With DD-RSH-CAM, we obtain for the point defect F_i in ferroelectric LiO3Ta [R3c, no. 161] (remark: the guest may have taken a host atom's site) a nearest-neighbour F–Li distance, charge state +5 of 1.98 Å, a nearest-neighbour F–Li distance, charge state +3 of 2.06 Å, a nearest-neighbour F–Li distance, charge state +2 of 2.08 Å and a nearest-neighbour F–Li distance, charge state +1 of 2.06 Å.

With HSE06 hybrid DFT, we obtain for F on O's site in ferroelectric LiNbO3 [R3c] a nearest-neighbour F–Li distance, charge state +1 of 2.08 Å, a displacement of F from the lattice site in charge state +1 of 0.07 Å, a nearest-neighbour F–Li distance, charge state 0 of 2.00 Å and a displacement of F from the lattice site in charge state 0 of 0.15 Å.